Computed values

We ran HSE06 on BiCs3Te3 (R3m) and found that its cell length a is 12.57 angstrom, its lattice constant c is 7.812 angstrom, its calculated density is 4.619 g/cm3, its average nearest-neighbor distance is 3.266 angstrom and its average distance from Bi to its 3 nearest neighbors is 2.865 angstrom. When the neutral V_N defect (next to 6 Mo) in Mo3TiC2N2 (P3m1) (32-atom cell) is calculated with r2SCAN, the average displacement of first-nearest-neighbor atoms away from the defect site is 0.039 angstrom and the displacement d_max of the most displaced host atom is 0.070 angstrom.